Calculated properties

[HSE06] MnOF [R-3m, rhombohedral]: sizes of the largest moments within atomic spheres (Mn) = 3.35 μB
[r2SCAN+rVV10] K3Na3PbI8 [R-3m, rhombohedral]: field gradient Vzz (K) = -0.58 ×10²¹ V/m², field gradient's asymmetry (K) = 0.36, quadrupole coupling size (K) = 0.841 MHz, highest NQR line (K) = 0.429 MHz, field gradient Vzz (Na) = 0.053 ×10²¹ V/m², field gradient's asymmetry (Na) = 0.53
[r2SCAN] EuAl3CmO7 [Cmm2, orthorhombic]: mean Bader basin volume (Eu) = 18.4 Å³, mean Bader basin volume (Al) = 3.5 Å³, mean Bader basin volume (Cm) = 17.7 Å³, mean Bader basin volume (O) = 16.0 Å³
[r2SCAN] Sr2Pd5Ag5 [Pmmm, orthorhombic]: resistivity times mean free path along worst axis = 25.2 ×10⁻¹⁶ Ω m²